Computed values

formula & system & functional & remark & isotropic hyperfine coupling constant of ¹⁷⁷Hf [MHz] & dipolar ¹⁷⁷Hf hyperfine coupling constant T (A∥ = a_iso + 2T) [MHz] \\
\hline
monoclinic HfO2 & complex formed by a niobium dopant on a hafnium site and a fluorine dopant on an oxygen site, charge 0, spin 1, on the O site with 3 Hf at a mean 2.08 Å, about C1 symmetry, nucleus: Hf with 7 O at 2.05 to 2.26 Å, 3.35 Å from the atom with the most spin & HSE & hardly checked against measurements for such a metal; the isotropic part lacks core polarization & 7.24 & -0.19 \\